Simulation summary

r2SCAN+rVV10 gives the band of the Si-Cl stretch of Cl bonded to Si (mixed with the motion of the slab's own bonds; one mode per cell) at the reacting site after the step SiCl4(g) → SiCl3* + Cl* (at two bonded surface atoms (bare Si and bare Si)) on otherwise H-covered Si(110) (1.3 nm² cell) (remark: the product may have lower forms) a harmonic vibrational frequency of 510 cm⁻¹ and a harmonic wavenumber after deuteration (H → D) of 520 cm⁻¹. r2SCAN+rVV10 gives a loss peak (mostly the N-H stretch of hydrogen-bonded NH bonded to C and Si) in the infrared difference spectrum (after less before, reacting groups only, field normal to the surface, 20 cm-1 line width) of the step O-SiH2(NHtBu)* + H2O → O-SiH2(OH)* + tBuNH2 (earlier: SiH2(NHtBu)2 binds at O-H and loses NHtBu as tBuNH2) on a-InGaZnO4 (6.9 OH/nm²) (1.2 nm² cell) (remark: such values missed their lab check in r2SCAN+rVV10; one small patch, and a learned potential made the glass; the product may have lower forms) a harmonic vibrational frequency of 3323 cm⁻¹. r2SCAN+rVV10 predicts that the band of the O-H stretch of OH bonded to Si (the lower in wavenumber of 2 such; one mode per cell) at the reacting site after the step Y-O-H* + HfCl4 → Y-O-HfCl3* + HCl (earlier: YCp3 binds at O-H and loses Cp as CpH, then H2O replaces the grafted group's Cp with OH, releasing CpH (twice)) on alpha-cristobalite SiO2 (101) surface carrying 4.9 × 10¹⁴ single silanols/cm² (1.6 nm² cell) (remark: such values missed their lab check in r2SCAN+rVV10; one OH had gained or lost an atom beforehand, which the equation doesn't show; the product may have lower forms) has a harmonic vibrational frequency of 3756 cm⁻¹, an anharmonic vibrational frequency in the Morse approximation of 3564 cm⁻¹ and a harmonic wavenumber after deuteration (H → D) of 2736 cm⁻¹. PBEsol at r2SCAN's lattice gives P on Si's site next to interstitial O in beta-Si3N4 in P63/m (charge 0, Cs symmetry, local vibrational mode: the highest of 3, mainly a stretch of P-O) a harmonic frequency of 1152 cm⁻¹.